Calculations on AgPd$_{5}$Al$_{4}$ in P4/mmm with DFT-LDA yield an average DOS within approximately ±0.2 eV of the Fermi level of 0.319 states/eV per atom.
With MGGAC, we obtain for Rb$_{2}$PdH$_{6}$ in Fm$\bar{3}$m (remark: doubtful) a directional harmonic mean hole mass ⟨1/m$_{h}$*⟩⁻¹ of 4.353 mₑ.
Calculations on Ga3As2Sb in Pmn21 with r²SCAN yield a heat of formation of -0.36 eV per atom.
Calculations on ordered Ta$_{1.5}$Nb$_{0.5}$C in Pm with N12 yield a volume of 13.5 Å3/atom.
With GGA-PBEsol, we obtain for Mg3V2O8 in Cmce a volume of 11.0 Å3/atom.
Calculations on ZrFe$_{4}$Au in F$\bar{4}$3m with DFT-LDA yield a heat of formation of -0.25 eV per atom.
Calculations on NbTi$_{2}$C$_{2}$N in P3m1 with MACE-MPA-0 (machine-learned potential) yield a heat of formation of -1.04 eV per atom.
Calculations on KGeP in P6$_{3}$mc with PET-OMAD-S (machine-learned potential) yield a modulus of rigidity (Hill average) of 24.16 GPa, a Hill Young's modulus E$_{H}$ of 59.90 GPa, an elastic constant C$_{11}$ of 74.58 GPa, an elastic constant C$_{12}$ of 24.27 GPa, an elastic constant C$_{13}$ of 21.60 GPa and an elastic constant C$_{33}$ of 62.31 GPa.
Calculations on Pb4SSe2Te in R3m with HSE (remark: doubtful: it includes the strain energy of another functional's geometry) yield a heat of formation of -0.55 eV per atom.
With r²SCAN, we obtain for Zr$_{2}$AuAg in P4mm a heat of formation of -0.37 eV per atom.
Calculations on GeSc2SeTe3 in R3m with HSE (remark: doubtful) yield a calculated minimum direct band gap of 0.972 eV.
With HSE, we obtain for ZrMo$_{4}$VN$_{6}$ in R3 a calculated electronic band gap of 0.00 eV.
With DFT-LDA, we obtain for CaTlN in P4/nmm a volume of 18.0 Å3/atom.
Calculations on YTiS in P4/nmm with HSE yield an incompressibility of 94 GPa.
Calculations on Ca$_{3}$STe$_{2}$ in I4/mmm with GGA-PBEsol yield an incompressibility of 44 GPa.
With GGA-PBEsol, we obtain for Ba$_{3}$Sc$_{2}$ZrO$_{9}$ in P$\bar{3}$m1 an elastic constant C$_{33}$ of 214.8 GPa, an elastic constant C$_{44}$ of 82.94 GPa, a Hill-averaged Poisson ratio of 0.276, an aggregate compressional wave velocity V$_{P}$ of 6.380 km s⁻¹, an aggregate shear-wave velocity V$_{S}$ of 3.547 km s⁻¹ and a Debye temperature Θ$_{D}$ from the average sound velocity of 483.3 K.
With PET-OMat-S (machine-learned potential), we obtain for Al$_{2}$NP in Pmc2$_{1}$ (-1% biaxial strain in the (010) plane) an orientation-averaged phonon thermal conductivity at room temperature of 48.64 W/(m K) and a lattice thermal conductivity (κ$_{xx}$ + κ$_{yy}$ + κ$_{zz}$)/3 at room temperature with one isotope per element of 48.65 W/(m K).
With WC, we obtain for CoNiCuAl$_{3}$ in P3m1 (+1.6% biaxial strain in the (11-20) plane) an average DOS within approximately ±0.2 eV of the Fermi level of 0.416 states/eV per atom.
Calculations on ordered In$_{0.6}$Ga$_{0.4}$As$_{0.4}$Sb$_{0.6}$ in R3m with HSE yield a heat of formation of -0.28 eV per atom.
With r²SCAN, we obtain for La3Tl3S3TeSe2 in Cm (+3.6% shear strain between [100] and [010]) (remark: without LO-TO splitting) an ω$_{max}$(Γ) of 224 cm-1.
Calculations on ordered Sc$_{3}$Si$_{0.5}$Ge$_{0.5}$C in Fm$\bar{3}$m (+0.8% biaxial strain in the (001) plane) with SevenNet-0 (machine-learned potential) yield an energy relative to the unstrained structure of 1.254 meV atom⁻¹ and a mean biaxial stress (tension positive) of 1.417 GPa.
With r²SCAN, we obtain for ordered Zn$_{0.2}$Hg$_{0.8}$S$_{0.2}$Se$_{0.2}$Te$_{0.6}$ in Cm a mass per unit volume of 7.408 g/cm3, a nearest-neighbor distance averaged over all atoms of 2.622 angstrom, a unit-cell edge length a of 14.71 angstrom, a b-axis lattice constant of 4.406 angstrom, a c of 10.86 angstrom and an interaxial angle β in the conventional cell of 119.8 deg.
Calculations on SrLa$_{2}$S$_{2}$F$_{4}$ in I4/mmm (+1% biaxial strain in the (001) plane) with GGA-PBEsol yield a volume of 17.7 Å3/atom.
Calculations on ZrPdGa in P-6m2 with GGA-PBEsol yield a bulk resistivity at room temperature of 39.3 μΩ·cm.